Computed values

the learned potential PET-OMATPES, at its own relaxed structure and not DFT's run on hexagonal YCo3Si2 in P6/mmm, No. 191 finished: volume V after geometry optimisation with a machine-learned force field = 13.34 Å^3/atom, MLIP formation energy (MLIP-relaxed structures) = -0.606 eV per atom, ΔE_MLIP vs. competing phases (all phases MLIP-relaxed) = 34 meV atom⁻¹
the learned potential PET-MAD, at its own relaxed structure and not DFT's run on hexagonal Mg2Pt12As7 in P-6, No. 174 finished: volume V after geometry optimisation with a machine-learned force field = 17.29 Å^3/atom, MLIP formation energy (MLIP-relaxed structures) = -0.290 eV per atom, ΔE_MLIP vs. competing phases (all phases MLIP-relaxed) = 263 meV atom⁻¹